Calculated properties

Formula; Space group; Method; Result
PdTe2Se4; Cmmm, orthorhombic; r2SCAN+rVV10; "unscreened free-electron (Drude) plasma energy 4.85 eV; lowest unscreened intraband plasma energy over electric-field directions 4.53 eV; first (lowest) plasmon energy 18.38 eV; localized surface plasmon resonance quality factor −ε1/ε2 at 633 nm 1.3; absorptance averaged over the solar spectrum in the opaque limit 22 %; visible transmittance T_vis at a film thickness of 10 nm 27 %"
PbBiMnO6; P-31c, trigonal; r2SCAN; "shortest Mn–O bond length 1.90 Å; shortest Bi–O bond length 2.11 Å; shortest Pb–O bond length 2.36 Å"